DFT results

monoclinic Li$_{2}$Mn(SO$_{4}$)$_{2}$, (011) surface
functional: r²SCAN
IP: 6.01 eV

MgAlNbWN$_{4}$ (P3m1, trigonal), (11$\bar{2}$0) surface
functional: r²SCAN
IP: 3.75 eV

BaSb$_{2}$Te$_{4}$ (P2$_{1}$/c, monoclinic), (10$\bar{1}$) surface
functional: r²SCAN
IP: 4.58 eV

Mn$_{7}$SiO$_{16}$ (Cmmm, orthorhombic), (661) surface
functional: r2SCAN+U
IP: 6.78 eV

LaNdMn$_{2}$As$_{2}$Te$_{2}$ (P2$_{1}$/m, monoclinic), (001) surface
functional: r2SCAN+rVV10
remark: 4f levels left out
IP: 5.46 eV

PbS$_{2}$ (P$\bar{3}$m1, trigonal), (0001) surface
functional: r2SCAN+rVV10
IP: 6.85 eV

Li$_{3}$BiO$_{4}$ (P4$_{2}$/mnm, tetragonal), (110) surface
functional: r²SCAN
IP: 6.45 eV

GeTc$_{2}$O$_{6}$ (P4$_{2}$/mnm, tetragonal), (110) surface
functional: r²SCAN
IP: 6.26 eV

Mn$_{4}$Al$_{2}$B$_{4}$O$_{12}$Te (I$\bar{4}$2m, tetragonal), (110) surface
functional: r2SCAN+U
IP: 5.09 eV

MgB2O4 (C2/c), (100) surface
functional: r²SCAN
IP: 7.30 eV

NaInSnO$_{4}$ (P4$_{1}$22, tetragonal), (001) surface
functional: r²SCAN
IP: 5.86 eV

LiBC$_{2}$O$_{6}$ (C2, monoclinic), (001) surface
functional: r²SCAN
IP: 7.71 eV

BaFe$_{2}$S$_{4}$ (Cccm, orthorhombic), (011) surface
functional: r²SCAN
IP: 5.70 eV

Cd$_{2}$TeS (I$\bar{4}$2d, tetragonal), (110) surface
functional: r2SCAN+rVV10
IP: 5.87 eV

Sb$_{2}$Se$_{2}$S (R$\bar{3}$m, rhombohedral), (0001) surface
functional: r2SCAN+rVV10
IP: 5.41 eV

AlVO$_{4}$ (P2/c, monoclinic), (11$\bar{1}$) surface
functional: r²SCAN
IP: 7.60 eV